DFT results

tetragonal Pd12WMg3 in P4/mmm; SevenNet-l3i5 (machine-learned potential); lowest optical phonon at the zone centre (negative if imaginary): 46.71 cm⁻¹
orthorhombic ZnPd2Ca2 in Immm; HSE06; lowest optical phonon at the zone centre (negative if imaginary): 96.35 cm⁻¹
tetragonal CoVNaP2 in I-4m2; MACE-MPA-0 (machine-learned potential); lowest optical phonon at the zone centre (negative if imaginary): 124.4 cm⁻¹
cubic MgAuY2 in Fm-3m; PET-MAD-S 1.6 (machine-learned potential); lowest optical phonon at the zone centre (negative if imaginary): 48.33 cm⁻¹
Zr3PtNiAgAl3 in P-6; MACE-MPA-0 (machine-learned potential); lowest optical phonon at the zone centre (negative if imaginary): 100.7 cm⁻¹
monoclinic AlLu4SiNO8 in P2_1/c; HSE06; lowest optical phonon at the zone centre (negative if imaginary): 55.59 cm⁻¹
tetragonal CClN in I4mm, at 4 GPa; HSE06+D3; lowest optical phonon at the zone centre (negative if imaginary): 184.5 cm⁻¹
HgCdSTe in R3m, +1% biaxial strain in the (0001) plane; rev-vdW-DF2; lowest optical phonon at the zone centre (negative if imaginary): 14.72 cm⁻¹